Task: estimate the PET-MAD-S 1.6 (machine-learned potential) result for TiMo3CN3 in P3m1 (+3.38% shear strain between [1-100] and [0001]).
Answer: elastic strain energy 6.195 meV atom⁻¹ and τ_shear 5.928 GPa

Task: estimate the PET-OMat-S (machine-learned potential) result for Hf2Ti7 in Amm2 (+3% uniaxial strain along [100], other dimensions held).
Answer: elastic strain energy 10.68 meV atom⁻¹ and σ_uniaxial (tensile > 0) 6.100 GPa

Task: estimate the DFT (PBE) result for a sheet of ZrTiS2Se2 (+2% uniaxial strain in its plane, at right angles to a shortest lattice vector, other dimensions held).
Answer: elastic strain energy 3.383 meV atom⁻¹ and uniaxial membrane stress (negative in compression) 1.416 N/m

Task: estimate the rev-vdW-DF2 result for hexagonal graphite (C) (+0.5% biaxial strain in the (0001) plane).
Answer: elastic strain energy 1.614 meV atom⁻¹ and mean biaxial stress (tension positive) 6.078 GPa

Task: estimate the PET-OMat-S (machine-learned potential) result for hcp Y in P63/mmc (-1.5% uniaxial strain along [11-20]).
Answer: elastic strain energy 0.981 meV atom⁻¹ and σ_uniaxial (tensile > 0) -0.661 GPa

Q: What does MACE-MPA-0 (machine-learned potential) give for C54 TiSi2 in Fddd (+3.6% biaxial strain in the (001) plane, other dimensions held)?
A: The elastic strain energy is 33.17 meV atom⁻¹ and the mean biaxial stress (tension positive) is 10.17 GPa.

Task: estimate the MACE-MPA-0 (machine-learned potential) result for LaN3O6 in R3m (-1.2% biaxial strain in the (0001) plane) (remark: doubtful: it relaxed to a cell whose proportions differ from the given one's by over 8%).
Answer: elastic strain energy 1.120 meV atom⁻¹ and mean biaxial stress (tension positive) -1.052 GPa

Q: What does DFT (PBE) give for CdZn3Te4 in P3m1 (+1% uniaxial strain along [0001])?
A: The elastic strain energy is 0.649 meV atom⁻¹ and the σ_uniaxial (tensile > 0) is 0.722 GPa.

Task: estimate the PET-OMAD-S (machine-learned potential) result for L12-ordered Au3Cu (+2% uniaxial strain along [001]).
Answer: elastic strain energy 1.426 meV atom⁻¹ and σ_uniaxial (tensile > 0) 1.513 GPa

Q: What does SevenNet-0 (machine-learned potential) give for Sr2HfTiO6 in Amm2 (-2% uniaxial strain along [010])?
A: The elastic strain energy is 3.613 meV atom⁻¹ and the σ_uniaxial (tensile > 0) is -4.342 GPa.

Task: estimate the SevenNet-l3i5 (machine-learned potential) result for NiAu in C2/m (-3% biaxial strain in the (100) plane, other dimensions held).
Answer: elastic strain energy 34.64 meV atom⁻¹ and mean biaxial stress (tension positive) -13.74 GPa

Q: What does MACE-MPA-0+D3(BJ) (machine-learned potential) give for InGaSSe in P3m1 (+2.4% biaxial strain in the (0001) plane, other dimensions held)?
A: The elastic strain energy is 9.506 meV atom⁻¹ and the mean biaxial stress (tension positive) is 2.334 GPa.

Q: What does DFT (r2SCAN) give for beta-Y2Si2O7 in C2/m (+2% uniaxial strain along [001])?
A: The elastic strain energy is 1.868 meV atom⁻¹ and the σ_uniaxial (tensile > 0) is 2.519 GPa.

Q: What does PET-OMat-S (machine-learned potential) give for Sn2GePb5 in P3m1 (+1.5% uniaxial strain along [0001], other dimensions held)?
A: The elastic strain energy is 1.456 meV atom⁻¹ and the σ_uniaxial (tensile > 0) is 0.783 GPa.

Task: estimate the DFT (PBEsol) result for Pb2Sn2TeSSe2 in P4/mmm (+1.5% biaxial strain in the (100) plane).
Answer: elastic strain energy 3.651 meV atom⁻¹ and mean biaxial stress (tension positive) 1.340 GPa

Task: estimate the GFN1-xTB (tight binding) result for ordered Ga0.2Al0.8P in R3m (+2% biaxial strain in the (0001) plane).
Answer: elastic strain energy 7.711 meV atom⁻¹ and mean biaxial stress (tension positive) 2.787 GPa

Task: estimate the PET-OMat-S (machine-learned potential) result for HfTi2 in C2/m (+2.4% uniaxial strain along [001]).
Answer: elastic strain energy 3.810 meV atom⁻¹ and σ_uniaxial (tensile > 0) 2.612 GPa

Task: estimate the PET-OMat-S (machine-learned potential) result for LuMo6S8 in R-3 (-1.2% biaxial strain in the (0001) plane).
Answer: elastic strain energy 2.101 meV atom⁻¹ and mean biaxial stress (tension positive) -1.595 GPa

Q: What does SevenNet-l3i5 (machine-learned potential) give for ZrVSe4 in Pc (-0.8% biaxial strain in the (001) plane) (remark: doubtful: it relaxed to a cell whose proportions differ from the given one's by over 8%)?
A: The elastic strain energy is 0.860 meV atom⁻¹ and the mean biaxial stress (tension positive) is -0.794 GPa.

Task: estimate the GFN1-xTB (tight binding) result for Ga3AlP4 in Pmm2 (+3.38% shear strain between [100] and [010]).
Answer: elastic strain energy 2.068 meV atom⁻¹ and τ_shear 0.895 GPa

Task: estimate the PET-OMat-S (machine-learned potential) result for InGa5N6 in P3m1 (+3% biaxial strain in the (0001) plane, other dimensions held).
Answer: elastic strain energy 24.39 meV atom⁻¹ and mean biaxial stress (tension positive) 9.877 GPa

Q: What does MACE-MPA-0 (machine-learned potential) give for BaPbTi2O6 in Amm2 (-0.8% uniaxial strain along [001])?
A: The elastic strain energy is 0.322 meV atom⁻¹ and the σ_uniaxial (tensile > 0) is -0.975 GPa.

Q: What does PBE+D3 give for Bi2Te3 in R-3m (+1% biaxial strain in the (0001) plane, other dimensions held)?
A: The elastic strain energy is 1.958 meV atom⁻¹ and the mean biaxial stress (tension positive) is 0.883 GPa.

Q: What does CHGNet 0.3.0 (machine-learned potential) give for ordered GeS0.5Te0.5 in Pm (+4.5% shear strain between [001] and [010])?
A: The elastic strain energy is -1.491 meV atom⁻¹ and the τ_shear is 0.073 GPa.

Task: estimate the vdW-DF-C09 result for BaSrZrTiO6 in Pmm2 (+1.5% uniaxial strain along [001]).
Answer: elastic strain energy 1.754 meV atom⁻¹ and σ_uniaxial (tensile > 0) 2.718 GPa

Q: What does PET-MAD-S 1.6 (machine-learned potential) give for trirutile-type Li2TiF6 (-4.5% biaxial strain in the (001) plane)?
A: The elastic strain energy is 18.33 meV atom⁻¹ and the mean biaxial stress (tension positive) is -6.673 GPa.

Task: estimate the SevenNet-l3i5 (machine-learned potential) result for ordered Sn0.2Si0.8C in P3m1 (+3% uniaxial strain along [1-100]).
Answer: elastic strain energy 9.477 meV atom⁻¹ and σ_uniaxial (tensile > 0) 8.821 GPa

Q: What does EAM (force field) give for Co3Pt2Cu3 in P4mm (-3% biaxial strain in the (001) plane, other dimensions held)?
A: The elastic strain energy is 27.16 meV atom⁻¹ and the mean biaxial stress (tension positive) is -13.43 GPa.

Task: estimate the PET-OMat-S (machine-learned potential) result for hexagonal close-packed Al (+1% biaxial strain in the (0001) plane, other dimensions held).
Answer: elastic strain energy 2.007 meV atom⁻¹ and mean biaxial stress (tension positive) 1.897 GPa

Q: What does DFT (PBE) give for LaFe2P2 in I4/mmm (+1.6% biaxial strain in the (001) plane) (remark: doubtful)?
A: The elastic strain energy is 5.478 meV atom⁻¹.

Q: What does MACE-MPA-0+D3(BJ) (machine-learned potential) give for HfSnGe2O8 in Cmm2 (+2.25% biaxial strain in the (001) plane, other dimensions held)?
A: The elastic strain energy is 12.88 meV atom⁻¹ and the mean biaxial stress (tension positive) is 7.828 GPa.

Task: estimate the PET-MAD-S 1.6 (machine-learned potential) result for HfSiC2 in P3m1 (-0.5% biaxial strain in the (11-20) plane).
Answer: elastic strain energy 0.754 meV atom⁻¹ and mean biaxial stress (tension positive) -1.874 GPa